(100) Ti3GaN surface in P4/mbm, 14.1 Å thin film; PET-OMAD-S (machine-learned potential); γ_surf 2.02 J m⁻²
HfZrN in P3m1, (11-20) surface, 4.8 Å film; HSE (remark: doubtful: it includes the strain energy of another functional's geometry); γ_surf 2.20 J m⁻²
(110) FeCo2Pt surface in P4mm, 3.7 Å thin film; GGA-PBEsol; γ_surf 2.59 J m⁻²
(110) MgSnN2 surface in I-42d, 6.8 Å thin film; GGA-PBEsol; γ_surf 1.71 J m⁻²
(110) Fe3Co2 surface in P4/mmm, 7.9 Å thin film; GGA-PBEsol; γ_surf 2.74 J m⁻²
(110) WFePt2 surface in P4/mmm, 5.8 Å thin film; MACE-MPA-0 (machine-learned potential); γ_surf 2.32 J m⁻²
(10-10) Y3Ni2CuAl3 surface in P-62m, 18.1 Å thin film; HSE (remark: doubtful: it includes the strain energy of another functional's geometry); γ_surf 1.59 J m⁻²
(11-20) RbMgIrCl6 surface in P312, 6.3 Å thin film; HSEsol+SOC (remark: doubtful: it includes the strain energy of another functional's geometry); γ_surf 0.37 J m⁻²
(010) TiW2NbO8 surface in Cmm2, 10.3 Å thin film; GGA-PBEsol; γ_surf 1.28 J m⁻²
Mg2CdHgTe4 in P3m1, (11-20) surface, 4.6 Å film; SOGGA (remark: doubtful: it includes the strain energy of another functional's geometry); γ_surf 0.25 J m⁻²
(10-10) MgCd2S3 surface in P-3m1, 13.1 Å thin film; PET-MAD-S 1.6+D3(BJ) (machine-learned potential); γ_surf 1.27 J m⁻²
(110) TiTaCo2 surface in P4/mmm, 6.0 Å thin film; HSEsol (remark: doubtful: it includes the strain energy of another functional's geometry); γ_surf 2.81 J m⁻²
InSbSe3 in Pnma, (100) surface, 5.0 Å film; LDA (remark: doubtful: it includes the strain energy of another functional's geometry); γ_surf 0.38 J m⁻²
(101) Sc2FeAl4Ge2 surface in I4/mmm, 7.8 Å thin film; GGA-PBEsol; γ_surf 1.66 J m⁻²
(010) NaC surface in Immm, 8.1 Å thin film; GGA-PBEsol; γ_surf 0.55 J m⁻²
MgLa2P2 in P4/mbm, (101) surface, 10.6 Å film; r2SCAN+SOC (remark: doubtful: it includes the strain energy of another functional's geometry); γ_surf 1.43 J m⁻²
(10-11) La6Al7 surface in R-3m, 5.0 Å thin film; HSE (remark: doubtful: it includes the strain energy of another functional's geometry); γ_surf 0.98 J m⁻²
(010) ordered Hf0.5Zr1.5N surface in Amm2, 11.4 Å thin film; HSEsol (remark: doubtful: it includes the strain energy of another functional's geometry); γ_surf 2.39 J m⁻²
(100) Ba3Al2Sn2 surface in Immm, 4.6 Å thin film; r²SCAN; γ_surf 0.67 J m⁻²
Mg6RhAg2 in P-3m1, (0001) surface, 8.7 Å film; r2SCAN+SOC; γ_surf 0.96 J m⁻²
LiSeAsS in Cm, (010) surface, 5.3 Å film; GGA-PBEsol; γ_surf 0.20 J m⁻²
(11-20) Ti4InGeN2 surface in P-6m2, 7.6 Å thin film; HSE (remark: doubtful: it includes the strain energy of another functional's geometry); γ_surf 1.87 J m⁻²
(010) In3AlN3P surface in Cm, 7.1 Å thin film; LAK (remark: doubtful: it includes the strain energy of another functional's geometry); γ_surf 1.13 J m⁻²
(001) ordered PbSe0.8Te0.2 surface in Immm, 10.9 Å thin film; BEEF-vdW (remark: doubtful: it includes the strain energy of another functional's geometry); γ_surf 0.45 J m⁻²
(11-20) ordered In0.2Ga0.8As0.2Sb0.8 surface in R3m, 6.5 Å thin film; BEEF-vdW (remark: doubtful: it includes the strain energy of another functional's geometry); γ_surf 0.44 J m⁻²
CaMnRuGe2 in I-4m2, (100) surface, 4.0 Å film; HSE (remark: doubtful: it includes the strain energy of another functional's geometry); γ_surf 1.25 J m⁻²
(10-10) Mo2CrRuN4 surface in P-3m1, 4.9 Å thin film; HISS (remark: doubtful: it includes the strain energy of another functional's geometry); γ_surf 1.97 J m⁻²
(100) LaGa3Al surface in I4mm, 4.5 Å thin film; GGA-PBEsol; γ_surf 0.91 J m⁻²
Au4Ag3Sn2 in C2/m, (100) surface, 8.7 Å film; MACE-MPA-0 (machine-learned potential); γ_surf 0.58 J m⁻²
(10-10) Nb2CoAl3 surface in P63/mmc, 8.9 Å thin film; r²SCAN; γ_surf 2.10 J m⁻²
Ca2BN2F in Pnma, (001) surface, 14.9 Å film; r²SCAN; γ_surf 0.94 J m⁻²
(11-20) VCo2Si3 surface in R3m, 5.6 Å thin film; HISS (remark: doubtful: it includes the strain energy of another functional's geometry); γ_surf 2.38 J m⁻²